DFT-PBEsol gives Ir₃Cr (Pm-3m) (+0.75% equibiaxial strain in (110)) a volume per atom of 13.6 Å3/atom.
DFT-r2SCAN gives Ti₂Si₃ (Fdd2) a calculated density of 4.254 g/cm³, an average nearest-neighbor distance ⟨dNN⟩ of 2.496 Å, a lattice parameter a of 8.504 Å, a b lattice parameter of 12.64 Å, a length of lattice vector c of 5.228 Å and a ⟨d⟩ from the Ti site to its 9 NNs of 2.687 Å.
Experimentally, ZnSe (cubic, F-43m) has a band gap of 2.6 eV. DFT-r2SCAN predicts that ZnSe (P6₂22) has a computed band gap of 1.24 eV.
rev-vdW-DF2 gives CsMgCuSe2 (Cmme) (remark: doubtful) a me* of 0.40 m_e.
HSE12s gives WSi₃C₄ (Amm2) a lowest Γ-point phonon frequency excluding acoustic modes (imaginary reported as negative) of 151.8 cm-1.
DFT-HSE06 predicts that SnNiCuSc (F-43m) has a computed band gap of 0.00 eV.
mBEEF predicts that CuZrGe₂ (P4/nmm) has a heat of formation of -0.54 eV atom⁻¹.
DFT-r2SCAN gives Sc₂NS (R-3m) a 300 K lattice-scattering resistivity in the basal plane of 22.01 μΩ-cm, a phonon resistivity ρph parallel to c at T = 300 K of 39.66 μΩ-cm, an electron-phonon coupling constant λ of 0.432 and a mean free path of electrons at 300 K of 5.925 nm.
DFT-HSE06 gives In2Al3PAs4 (I-4m2) (at 4 GPa) a computed band gap of 1.93 eV.
MVS predicts that CrMoV₂ (Fm-3m) has a density of electronic states g(E) within roughly 0.2 eV on either side of the Fermi level of 0.899 states/eV per atom and an average electron speed at the Fermi level of 4.828 10⁵ m/s.
DFT-PBEsol predicts that β-TeO₃ (under 6 GPa pressure) has a G_Hill of 108.2 GPa, a polycrystalline Young's modulus (Hill) of 254.5 GPa, an elastic stiffness c11 of 239.0 GPa, an elastic stiffness c12 of 9.54 GPa, an elastic stiffness c13 of 110.2 GPa and an elastic stiffness c33 of 303.7 GPa.
AFQMC gives Zn₂GeSiN₄ (I-4) a cohesive energy per atom of 4.523 eV atom⁻¹.
DFT-PBEsol predicts that In₂AlCo₄Ge (Pmmm) has a density of electronic states g(E) within roughly 0.2 eV on either side of the Fermi level of 0.506 states/eV per atom, a near-EF spin polarization of 30.92 % and a maximum atom-resolved spin moment of 0.626 μB.
PET-MAD-S 1.6 (machine-learned potential) gives ordered YAs₀.₂₅Sb₀.₇₅ (Cmmm) a G_Hill of 39.34 GPa, a polycrystalline Young's modulus (Hill) of 97.57 GPa, an isotropic Poisson ratio (VRH) of 0.240, a longitudinal wave velocity of the polycrystalline aggregate of 4.453 km s⁻¹, a polycrystalline shear wave velocity of 2.605 km s⁻¹ and a Debye temperature from elastic constants of 281.6 K.
DFT-r2SCAN gives CuCdSn2Sb4 (I-4) a lowest Γ-point phonon frequency excluding acoustic modes (imaginary reported as negative) of 45.17 cm-1.
DFT (LDA) predicts that ZnCoMn₂ (P4mm) has a magnetization M of 1.64 Bohr magnetons per atom.
Experimentally, Ni2Si (Pnma) has a band gap of 0 eV (metallic, no gap). BEEF-vdW gives Ni₂Si (P-62m) a computed band gap of 0.00 eV.
DFT-PBEsol predicts that BVO₄ (I4₁/amd) has a lowest Γ-point phonon frequency excluding acoustic modes (imaginary reported as negative) of 135.9 cm-1.
DFT-r2SCAN predicts that RuFe₂Nb₉ (C2/m) (+1% equibiaxial strain in (001)) has a lattice parameter a of 9.126 Å, a b lattice parameter of 6.437 Å, a length of lattice vector c of 7.066 Å, a calculated density of 8.863 g/cm³, an average nearest-neighbor distance ⟨dNN⟩ of 2.736 Å and a shortest Ru–neighbor distance in the first coordination shell of 2.776 Å.
DFT-PBEsol predicts that In2GaAl2P5 (I-4m2) (remark: without LO-TO splitting) has a highest phonon wavenumber at q = 0 (without LO–TO splitting) of 434 cm-1.
DFT-HSE06 predicts that Ni₅Nb (Cmmm) has a volume per atom of 11.5 Å3/atom.
DFT-PBEsol predicts that Cu₃KSSe (P3m1) has a low-frequency dielectric constant of 8.5.
r²SCAN+D3(BJ) gives Al₅In₂P₃Sb₄ (R3m) a volume per atom of 26.6 Å3/atom.
DFT-r2SCAN predicts that ordered ScSb₀.₂P₀.₈ (Immm) (cell parameters taken from Y₅SbP₄) has a density of electronic states g(E) within roughly 0.2 eV on either side of the Fermi level of 0.119 states/eV per atom.